When a pair made of an interstitial H atom and a C atom occupying an O lattice site in α-quartz SiO2 in P3_221 (charge 0, spin 1/2, about C1 symmetry, nucleus: O with 2 Si at 1.61 Å, 3.3 Å from the atom with the most spin) is calculated with hybrid DFT (HSE06), the ¹⁷O A_iso is -4.56 MHz, the axial component of the ¹⁷O hyperfine tensor, (A∥ − A_iso)/2 is -1.11 MHz, the oxygen-17 quadrupole coupling constant (QCC) is -5.45 MHz, the quadrupolar asymmetry parameter ηQ is 0.21, the N↑ − N↓ in the atom's Voronoi cell is 0.009 electrons and the integrated s spin density inside the atomic PAW sphere is 0.001 electrons.

We ran B3LYP-D4/C-PCM on the third transition state in the aqueous oxidation of the Ge-H bond of GeF3-H by peracetic acid (3 further explicit waters, etchant at 1 mol/L, multistep oxidation; at this point: Ge-O forms, H-O forms, Ge-H breaks, O-O breaks and 2 H transfers) and found that its Ge–H(leaving group) distance is 1.642 Å, its imaginary-mode frequency νi (magnitude) is 879 1/cm, its Ge···O distance for the bond being formed is 3.234 Å and its angle θ between the incipient bond and the bond to the leaving group (LG) is 80 °.

We ran ωB97X-D3(BJ) on the reactant-complex minimum on the gas-phase potential energy surface for the addition MoO2I2 + NH3 → MoO(NH2)(OH)I2 (singlet state) and found that its H–N distance (bond broken in the reaction) is 1.02 Å, its Mayer bond order of the reaction's scissile H–N bond is 0.96, its molybdenum–nitrogen distance for the bond that the reaction forms is 2.39 Å, its bond order (Mayer) of the Mo–N bond formed on going from reactants to products is 0.36, its hydrogen–oxygen distance for the bond that the reaction forms is 3.06 Å and its bond order (Mayer) of the H–O bond formed on going from reactants to products is 0.00.

When As on Ta's site in ferroelectric LiTaO3 in R3c is calculated with r²SCAN with HSE06 band edges (remark: such peaks were too low in GaN), the luminescence peak if a centre of charge -2 captures a hole radiatively is 2.32 eV.

When a Si monovacancy in zincblende Si0.5Ge0.5 (ordered alloy, total magnetic moment 2 μB for q = 0 and 3 μB for q = -1, metastable configuration for q = 0) is calculated with DD-r²SCAN (remark: the spin is unsure; such barriers missed their lab check, and real ones can be far lower), the Marcus electron-capture barrier, q = 0 is 1.31 eV and the Marcus-theory energy barrier to hole capture, initial charge -1 is 0.16 eV.

We ran DFT (r2SCAN) on an In atom (neighbours O at 2.06, 2.10, 2.18, 2.50 and 2.52 Å; H at 1.79 Å; nearest metal Zn at 3.16 Å; 1.79 Å from the defect) at interstitial H (charge -1; as H on metal; nearest metals In at 1.8 Å, In at 1.9 Å, Zn at 2.6 Å, Ga at 2.8 Å and In at 3.4 Å) in low-density non-crystalline InGaZnO4 (mass density 5.24 g/cm³) (remark: such values missed their lab check, which had only other elements; a learned potential made the glass; usually not the lowest form at this charge; includes a lasting rearrangement of the glass) and found that its C_Q (e²qQ/h) of ¹¹⁵In is -271 MHz and its ηQ is 0.76.

We ran rev-vdW-DF2 on surface-bound Ru(CO)2 on aluminum-terminated RuAl(100) (remark: this method missed its lab check) and found that its formation energy referenced to solid Ru and gas-phase CH4, H2O and H2 is 2.45 eV.

When Rh(CH3CH(CH2)CH3)F2 adsorbed on Al/Rh-terminated RhAl(110) is calculated with r²SCAN+rVV10//rev-vdW-DF2 (remark: the same calculation in rev-vdW-DF2 missed its lab check), the formation energy referenced to solid Rh and gas-phase CH4, HF and H2 is 1.69 eV.